{"compound": "monoclinic CdZn2S3", "space_group": "Cc", "method": "PBEsol", "average volume per atom [Å^3/atom]": 20.9}
{"compound": "tetragonal Cd4MnS4Se", "space_group": "I-4", "method": "PBEsol", "incompressibility [GPa]": 60}
{"compound": "orthorhombic TiCo", "space_group": "Pnma", "method": "HSE06", "computed band gap Eg [eV]": 0.00, "experimental value": "TiCo (Pm-3m): band gap = 0 eV (a metal, no gap)"}
{"compound": "tetragonal Mg4Bi2N", "space_group": "I4/mmm", "system": "(100) surface plane, 8.7 Å film", "method": "PBEsol", "computed band gap Eg [eV]": 0.00}
{"compound": "cubic ZnRu15Si16", "space_group": "Fm-3m", "method": "HSE06", "average DOS within approximately ±0.4 eV of the Fermi level [states/eV per atom]": 0.162}
{"compound": "monoclinic ScBi2S4Cl", "space_group": "C2/m", "system": "(010) surface plane, 3.9 Å film", "method": "HISS", "electron affinity χ [eV]": 4.02}
{"compound": "Ir4Ni", "space_group": "I4/m", "system": "(100) surface, 11.9 Å film", "method": "r²SCAN", "average DOS within approximately ±0.2 eV of the Fermi level [states/eV per atom]": 1.201}
{"compound": "orthorhombic Ba3SrNi2O8", "space_group": "Amm2", "method": "PET-OMat-S (machine-learned potential)", "VRH shear modulus G [GPa]": 40.73, "isotropic Young's modulus in the Voigt–Reuss–Hill (VRH) scheme [GPa]": 105.2, "maximum phonon frequency at Γ (simulation cell) [1/cm]": 433.7, "enthalpy of mixing ΔH_mix from the I4/mmm end members Ba2NiO4 and Sr2NiO4 [meV per atom]": 9.559, "isotropic Poisson ratio (VRH)": 0.291, "longitudinal wave speed cL in a polycrystal [km/s]": 4.849}
{"compound": "β-KBH4", "system": "(001) surface plane, 6.5 Å film", "method": "MS2", "computed lowest direct band-gap energy E_dir [eV]": 6.370}
{"compound": "CuSO4", "system": "nitrogen incorporated on the oxygen sublattice (NO) (1-fold site) in a sheet, 1 in 16", "method": "r2SCAN+D3(BJ)-ATM", "remark": "not the ground state; doubtful", "electron affinity χ [eV]": 7.40}
{"compound": "orthorhombic Mg2ZrIr3", "space_group": "Cmmm", "system": "(010) surface plane, 20.1 Å film", "method": "LDA", "electron work function [eV]": 4.72}
{"compound": "hexagonal Zr2ZnN", "space_group": "P63/mmc", "system": "neutral zirconium monovacancy (VZr), 32-atom cell, from the pure elements", "method": "r²SCAN", "E_form [eV]": 3.48}
{"compound": "rhombohedral Ca2NBr", "space_group": "R-3m", "system": "(11-20) surface plane, 5.5 Å film", "method": "PBEsol", "computed lowest direct band-gap energy E_dir [eV]": 0.693}
{"compound": "tetragonal HfAg4Zn5", "space_group": "P4/mmm", "system": "(110) surface plane, 6.5 Å film", "method": "r²SCAN", "electron work function [eV]": 4.37}
{"compound": "cubic TaMnCo2", "space_group": "Fm-3m", "system": "neutral manganese monovacancy (VMn), 32-atom cell", "method": "r2SCAN+rVV10", "average DOS within approximately ±0.4 eV of the Fermi level [states/eV per atom]": 0.445, "spin polarization near the Fermi level [%]": 67.86, "net spin magnetization integrated over the cell [μB]": 41.43, "maximum atom-resolved spin moment [μB]": 3.610}
{"compound": "cubic Mg6Bi2N", "space_group": "Fm-3m", "system": "(111) surface plane, 10.4 Å film", "method": "PBEsol", "surface energy per unit area [J m⁻²]": 0.58}
{"compound": "monoclinic MnPt2Cu6", "space_group": "C2/m", "system": "(001) surface plane, 11.1 Å film", "method": "PBEsol", "remark": "not the ground state", "electron work function [eV]": 5.00}
{"compound": "orthorhombic BaTiO3", "system": "magnesium incorporated on the titanium sublattice (MgTi), 1 in 8", "method": "B3LYP", "computed maximum bandgap in the neighbourhood of the Fermi energy [eV]": 2.775, "computed energy gap between occupied and unoccupied states [eV]": 1.682, "maximum atom-resolved spin moment [μB]": 0.762, "experimental value": "undoped BaTiO3 (tetragonal, P4mm): band gap = 3.2 eV"}
{"compound": "trigonal Ba2MgSn6", "space_group": "P-3m1", "system": "(11-20) surface plane, 10.4 Å film", "method": "PBEsol", "electron work function [eV]": 3.93}
{"compound": "tetragonal Pd2In3", "space_group": "P4/mbm", "method": "r²SCAN", "average DOS within approximately ±0.2 eV of the Fermi level [states/eV per atom]": 0.353}
{"compound": "tetragonal CaIr2In7", "space_group": "I4/mmm", "system": "(100) surface plane, 6.8 Å film", "method": "MACE-MPA-0 (machine-learned potential)", "surface energy per unit area [J m⁻²]": 0.71}
{"compound": "trigonal Rb2LiIrH6", "space_group": "P-3m1", "system": "(11-20) surface plane, 11.8 Å film", "method": "PBEsol", "IP [eV]": 4.09}
{"compound": "Ag7InSn2", "space_group": "C2/m", "method": "WC", "remark": "doubtful: it includes the strain energy of another functional's geometry", "enthalpy of mixing ΔH_mix from the C2/m end members Ag7Sn3 and Ag7In3 [meV per atom]": 2.831}
{"compound": "PtNiAl3", "space_group": "P21/m", "method": "LAK", "average DOS within approximately ±0.4 eV of the Fermi level [states/eV per atom]": 0.209}